BiSbTe3 (P2/m), Y on Bi's site, an ordered alloy by HSE06 -> minimum Y–Te interatomic distance in charge state 0 3.07 Å, displacement of Y from the lattice site in charge state 0 0.15 Å